Computed values

r2SCAN+rVV10 predicts that Sc₂Mg₂Se₅ (space group C2/m) has a ΔH_f of -1.7 eV per atom.
r2SCAN+rVV10 gives MoY₂O₇ (space group Immm) a volumetric mass density of 5.09 g/cc, an energy relative to competing phases of 343 meV per atom and an atomization energy per atom of 6.06 eV per atom.
r2SCAN+rVV10 gives La2PdS5 (space group Pmc21) a volumetric mass density of 5.18 g/cc, an energy relative to competing phases of 58 meV per atom and an atomization energy per atom of 5.23 eV per atom.
r²SCAN gives Ni₃Cr₃V (space group P2₁/m) a maximum on-site magnetic moment of 2.51 Bohr magnetons, a net magnetization of 0.00 T and a modulus of the electron spin polarization P(E_F) of 0.00 %.
r²SCAN predicts that Ti₂GeO₂ (space group Cmcm) has a computed band gap E_g of 0.0 eV.
r2SCAN+rVV10 predicts that CoPt2IrTe6 (space group P-3m1) has a ΔH_f of -0.3 eV per atom.
r²SCAN predicts that Ti₄Si (space group Pbcm) has a ΔH_f of -0.3 eV per atom.
r²SCAN gives Sr3Sn (space group Pm-3m) a V/N of 38 A^3/atom.
DD-r2SCANH with spin-orbit coupling gives SnCa₂S₄ (space group Fd3̄m) a computed band gap E_g of 2.0 eV. Experiment gives SnCa2S4 (orthorhombic) a band gap of 2.32 eV.
the learned potential PET-OMATPES, at its own relaxed structure and not DFT's predicts that EuNi3N3 (space group Pmma) has a MLIP-relaxed volume of 16.42 A^3/atom, a MLIP formation energy (MLIP-relaxed structures) of -0.257 eV per atom and a ΔE_MLIP vs. competing phases (all phases MLIP-relaxed) of 105 meV per atom.
PBEsol against the same mixture relaxed again predicts that Sn₅Zn₃Ir₂ (space group C2/c) (compare: mixture) has a PBEsol energy relative to the mixture of competing phases of -21 meV per atom.
r²SCAN predicts that Si₆B₇P₇H₃₆ (space group R3) has a volumetric mass density of 0.33 g/cc, an energy relative to competing phases of 38 meV per atom and an atomization energy per atom of 3.30 eV per atom.